At the r²SCAN+rVV10 level, the reaction Ru(tmm)(CO)3 → Ru(tmm)(CO)2* + CO* (Ru(tmm)(CO)3 = tricarbonyl(trimethylenemethane)ruthenium) at a full inhibitor layer of diethyl sulfide (bound by Et2S → C4H9S* + ½ H2; 2.7 per nm²), less one molecule per cell, on bare Cu(111) (1.48 nm² cell) (remark: the inhibitors move aside, over an unknown barrier) shows a net Bader charge of the reacting Cu atom at the TS of 0.14 e, a net Bader charge of the reacting Ru atom at the TS of 0.63 e and a net Bader charge of the reacting C atom at the TS of 0.71 e. According to PBEsol, polar orthorhombic (Pca21) HfO2 with Ti on 6.25% of the cation sites ((001) film, 0% biaxial strain, one Hf30Ti2O64 SQS) (remark: not checked against measurements) has a unit-cell edge length a of 5.219 Å, a b-axis length of 4.999 Å and a c of 5.028 Å. At the scalar-relativistic MP2 level, an isolated neutral P–Cd atom pair (collision: head-on, energy: CM frame, electronic state: lowest found) (remark: not checked against measurements) shows an apsis of the collision at 3000 eV of 0.3749 Å. At the RPBE//r²SCAN+rVV10 level, the etch step *WF4 + *F → WF5(g) (the W is an adatom, and takes F from the terrace) on W(110) with 8.0 F/nm² on the terrace (simulation cell with a 1.13 nm² cross-section parallel to the surface) (remark: not checked against measurements; the open-shell product is less sure) shows a reaction energy with the separated products as the final state of 2.07 eV and a desorption energy of the volatile product of 1.47 eV. According to r²SCAN+rVV10, the reaction N-HfCl3* + NH3 → N-HfCl2(NH2)* + HCl (co-reactant's ligand exchange; following N-H* + HfCl4 → N-HfCl3* + HCl; the grafted Hf is bonded to one N and three NH2 of the surface) on β-Si3N4 (0001) surface with NH2 and NH densities of 6.0 and 6.0 nm⁻², respectively (cell cross-section 1.50 nm² parallel to the surface) has a new Hf-N bond length in the product of 2.11 Å. At the r²SCAN-D4//ωB97X-D3(BJ) level, gaseous P(SiH3)3 (name: tris(silyl)phosphine) (remark: not checked against measurements) shows a first vertical ionization energy of 9.25 eV and an adiabatic ionization potential of 8.09 eV. At the PBEsol on rescaled r²SCAN geometries (VASP) level, Se on Ge's site at the extrinsic stacking fault on (111) in Ge [Fd-3m] (charge 0, relative to its site in the bulk) (remark: not checked against measurements; the reference site may not be converged) shows a site energy at 1.2 Å from the fault center (cubic stacking) of -0.141 eV and an E_seg (hexagonal stacking, 2.0 Å from the fault midplane) of -0.148 eV. According to LAK + Landauer transport, the MnP-type NiSi(010) / C11b MoSi2(110) junction (stacking from bottom to top, 5:8 coincidence cell, strain ≤ 2.4%, close-packed rows rotated by 2° from one crystal to the next) (remark: the same calculation in r2SCAN missed its lab check on sharp joins of pure metals; an idealized interface; sensitive to the cell, as the crystal has few channels; a lower structure may exist) has a RA product of 15.5 fΩ m², a mean electron reflection probability 1 − ⟨T⟩, incident from the bottom NiSi lead of 91.4 %, a R̄ (incident from the upper MoSi2) of 55.1 % and a Landauer G/A of 0.04733 ×10¹⁵ S/m². At the harmonic transition-state theory on optB88-vdW//rev-vdW-DF2 level, the reaction NH3* → NH2* + H* on Si-terminated NbSi2(10-12) (remark: the same calculation in rev-vdW-DF2 missed its lab check on barriers) shows a log10 of the rate constant of the forward reaction in s⁻¹ at 200 °C of 2.9, a log10 of the rate constant of the forward reaction in s⁻¹ at 300 °C of 4.6, a log10 of the rate constant of the forward reaction in s⁻¹ at 400 °C of 5.7, a log10 of the reverse reaction rate per site in s⁻¹ at unit coverages and 300 °C of -3.1 and a log10 of the reactive uptake coefficient per gas-surface collision at T = 300 °C of -4.3. At the HSE06 on r²SCAN geometries level, an O atom (bonded to 1 In, 1 Ga and 2 Zn; to 2 In and 2 Zn without the defect; 2.46 Å from the defect) at interstitial H (charge -1; as H on metal; nearest metals In at 1.8 Å, In at 1.9 Å, Zn at 2.2 Å, Zn at 2.9 Å and Zn at 3.2 Å) in a-InGaZnO (In:Ga:Zn = 1:1:2) (remark: such values missed their lab check; a learned potential made the glass; usually not the lowest form at this charge; includes a lasting rearrangement of the glass) shows a ¹⁷O QCC (C_Q) of 3.72 MHz. According to r²SCAN+rVV10 on rev-vdW-DF2 geometries, an ordered monolayer of the silanetriol C8H20O3Si (O-H* + R-Si(OH)3 → O-Si(OH)2R* + H2O, R = octyl) on 4H-SiC(0001), with one OH on each top Si atom (remark: this kind of calculation missed its lab check; on the hexagonally stacked one of this polytype's two terraces; the silanes aren't cross-linked) has a grafting density giving the lowest per-molecule energy (of 3.49, 4.07 and 4.88) of 4.07 molecules/nm². At the r²SCAN+rVV10 level, the etch step *AlF + *N + HF(g) + H2O(g) → *AlF-F + *N-H + H2O(g) (HF splitting its H-F bond over AlF and N, with H2O as the proton's relay) on AlN(10-10) with all outermost Al and N atoms singly capped by F and H respectively (computational cell spanning 0.93 nm² in the surface plane) shows a highest occupied orbital energy of the initial slab on the absolute vacuum scale of -8.55 eV, a lowest unoccupied level of the slab relative to the vacuum level before reaction of -3.28 eV, a highest occupied energy level of the slab relative to vacuum after the reaction step and removal of any gaseous product of -8.69 eV and a lowest unoccupied energy level of the slab relative to vacuum after the reaction step and removal of any gaseous product of -3.44 eV.